First-principles data

Si(100)-(2×1):H with one H on each dimer atom, etch step (*Ge)(*Si)(*SiH)SiF + HF(g) + H2O(g) → (*Si)(*SiH)SiF2 + *GeH + H2O(g) (HF breaking the Si-Ge back bond, with H2O as the proton's relay; Ge in place of one of the site's Si neighbours), surface area of 1.18 nm² per cell
functional: rev-vdW-DF2//r2SCAN+rVV10
remark: r2SCAN+rVV10 missed its lab check on barriers; a higher saddle may lie on the way; the saddle covers only a later part of the step; the saddle covers only part of the step
reverse barrier (from the adsorbed products): 1.15 eV

SiO$_2$(101) surface in the α-cristobalite phase with a silanol number of 4.9 OH/nm² (single silanols), etch step (*O)3Zr(OH) + HF(g) → (*O)3ZrF + H2O(g) (HF replacing OH; Zr in place of the reacting Si atom), simulation cell of 1.63 nm²
functional: rev-vdW-DF2//r2SCAN+rVV10
remark: r2SCAN+rVV10 missed its lab check on barriers; a barrierless path may exist; a higher saddle may lie on the way; the saddle covers only a later part of the step; the saddle covers only part of the step
reverse barrier (from the adsorbed products): 0.06 eV